According to r²SCAN + one-dimensional multiphonon theory with HSE06 coupling, the complex formed by carbon incorporated on the oxygen sublattice and a vacant oxygen site in alpha-aluminium oxide in R3̄c, no. 167 (net magnetization 1 μB (q = +3), 0 μB (q = +2)) (remark: it has rearranged away from the named sites; one charge is never the lowest (negative U); the repulsion is overstated; such values missed their lab check badly, and real capture can be far faster) has a direct multiphonon capture cross-section at 300 K (hole capture at charge +2) of 1.6e-21 cm².
According to RPBE, a regular As-As bond near the interface of Al2O3 on As-terminated In0.5Ga0.5As(001) (1.2 Å into the In0.5Ga0.5As from interface 2, the lower As-terminated (001) face of In0.5Ga0.5As against Al2O3, total charge 0, reaction: among the atoms of As-As + HF, a step that breaks As-H, As-As and Al-F and forms As-As, As-H, Al-O, Al-F, O-Al and Al-F) (remark: one path at one site in one model; not checked against measurements) has a reaction energy (final less initial state) of -0.81 eV.
According to optB86b-vdW on r²SCAN geometries, an interstitial nickel atom in orthorhombic rhodium silicide (RhSi) in Pnma, no. 62 (remark: not checked against measurements) has a solution energy (against bulk Ni) of 1.17 eV.
At the rev-vdW-DF2//r²SCAN+rVV10 level, the ligand transfer F* + HBr → Br* + HF, which hands Br to a top Ga atom (originally bonded to 5 F) on five-coordinate site of GaF₃(011̄2) (surface unit cell of 2.01 nm²) (remark: r2SCAN+rVV10 missed its lab check on barriers; a higher saddle may lie on the way; a lower path may exist; the saddle covers only a later part of the step; the saddle covers only part of the step) shows a reverse barrier (from the adsorbed products) of 1.16 eV.
According to GGA-PBEsol, the band of the antisymmetric N-H stretch of weakly hydrogen-bonded NH2 bonded to Ga and Hf (one mode per cell) at the reacting site after the step N-H* + HfCl4 → N-HfCl3* + HCl on GaN(101̄0) passivated with one NH₂ group on every outermost Ga and one H atom on every outermost N (1.0 nm² supercell) (remark: not checked against measurements; the product may have lower forms; rough, from few k-points) has an infrared intensity (per cell, summed over both in-plane directions) of 26 km/mol.
According to LAK with a full core hole on r²SCAN geometries, an O atom (neighbours Zn at 1.97 Å (which has 4 O), In at 2.02 Å (5 O), Zn at 2.04 Å (5 O); 3.74 Å from the defect) at an O vacancy (charge 0; the missing O was bonded to 1 In and 3 Zn; nearest metals Zn at 1.9 Å, In at 2.2 Å, Zn at 2.3 Å, Zn at 2.3 Å and In at 3.3 Å) in amorphous In-Zn mixed oxide with a molar In-to-Zn ratio of 2:1 (1 eV broadening applied, energy calibrant: measured ZnO peak) (remark: such values missed their lab check; a learned potential made the glass; includes a lasting rearrangement of the glass) has an onset of the O K-edge absorption (where the cross-section reaches 0.25 Mb) of 530.73 eV, a centroid of the O K-edge absorption (over 528 to 548 eV) of 538.28 eV, a peak energy of the O K-edge absorption (1st of 3 peaks) of 532.5 eV, a peak energy of the O K-edge absorption (2nd of 3 peaks) of 534.7 eV and a peak energy of the O K-edge absorption (3rd of 3 peaks) of 541.3 eV.
At the RPBE//r²SCAN+rVV10 level, the ligand transfer F* + CCl4 → Cl* + CFCl3, which hands Cl to a top Al atom (originally bonded to 5 F) on α-AlF₃(011̄2) (CN = 5 site) (surface unit cell of 1.92 nm²) (remark: not checked against measurements) shows an adsorption energy before reaction (negative if bound) of 0.39 eV and a reaction energy (from the separated reactants to the adsorbed products, before desorption) of 1.10 eV.
At the rev-vdW-DF2 level, CH3CH2CH3 adsorbed on Co/Si-terminated CoSi2(110) (remark: this method missed its lab check) shows an adsorption energy (negative if bound) of -0.38 eV and a formation energy (against CH4(g) and H2(g)) of 0.95 eV.
According to CCSD(T)//ωB97X-D3(BJ), the gas-phase ligand-exchange reaction GeH₂Cl₂ + BH₃ → GeH₃Cl + BH₂Cl (remark: not checked against measurements; its basis overbinds saddles with such heavy atoms, so the barrier is probably too low) has an activation enthalpy at 298 K (from separated reactants, singlet path) of 40.0 kJ/mol.
According to rev-vdW-DF2, Al(CH₃)* → Al* + CH₃* on Rh(100) (remark: this method missed its lab check) has an activation barrier from the adsorbed reactant of 0.61 eV.
According to HISS, S on Si's site near the interface of pseudomorphic Si0.75Ge0.25 on Si(001) (2.1 Å into the Si0.75Ge0.25 from interface 1, at a site bonded to 4 Si, Fermi level at the VBM of Si0.75Ge0.25, against orthorhombic S8 and Si) (remark: one site in one model; not checked against measurements) has a formation energy (charge +2) of 0.55 eV, a formation energy (charge +1) of 0.93 eV and a formation energy (charge 0) of 1.99 eV.
At the LAK on r²SCAN geometries level, an In atom (bonded to 5 O; 2.96 Å from the defect) at interstitial H (charge +1; as a hydroxyl; nearest metals Zn at 2.3 Å, Zn at 2.4 Å, Zn at 2.8 Å, Zn at 2.9 Å and In at 2.9 Å) in amorphous In-Ga-Zn-O (In:Ga:Zn = 1:3:6) (remark: such values missed their lab check, which had only other elements; a learned potential made the glass) shows a quadrupole coupling C_Q of ¹¹⁵In of 83 MHz.
According to a mean-field microkinetic model on rev-vdW-DF2 (worse than guessing on published processes), thermal ALD of ZrSi2 on Si-terminated ZrSi2(021) (axes c < a < b) from ZrI4, then SiH3N(CH3)2 (doses: 10 Pa for 2 s then 100 Pa for 10 s, with 5 s purges) (remark: this model missed its lab check; some by-products' volatility is assumed; saturation is unsure, as dense layers rebuild the surface; no growth of ZrSi2, with solid C favoured; that may be false, as this functional puts deposition too far uphill; not yet steady) has a net Si growth per cycle (300 °C) of 0.00 atoms/nm² and a net Zr growth per cycle (300 °C) of 0.00 atoms/nm².
At the RPBE//rev-vdW-DF2 level, the CH₃CH₂C* → CH₃CHC* + H* step on Al-terminated D0₂₃-ZrAl₃(110) (remark: not checked against measurements) shows a reaction energy (each species adsorbed separately) of 0.23 eV.
According to HISS, a regular Ge-Ge bond site in the near-interface region of Ge(001) with a nitrided GeO₂ dielectric (0.1 Å from interface 2 in a-GeO₂, coordinated by 3 Ge and 1 O) (remark: one site in one model; one charge is only metastable; not converged with the cell's size; the same calculation in HSE06 missed its lab check) has a transition level above valence band of Ge (0/-1) of 2.58 eV.
At the r²SCAN+rVV10 level, the band of the antisymmetric Hf-N stretch of N bonded to two C and Hf (mixed with the rock of CH3 bonded to C; skeletal bend at N bonded to two C and Hf; one mode per cell) at the reacting site after the step Si-H* + Hf(NEt2)4 → Si-Hf(NEt2)3* + HNEt2 on dimerized Si(100) slab (2×1 reconstruction, one terminal H per dimer atom) (1.2 nm² supercell) (remark: the product may have lower forms) shows a mean length of the stretching bonds of 2.014 Å, a Cartesian force constant between the bond's two atoms (along the bond) of 18.9 eV/Å² and a share of the named motion in the band of 28 %.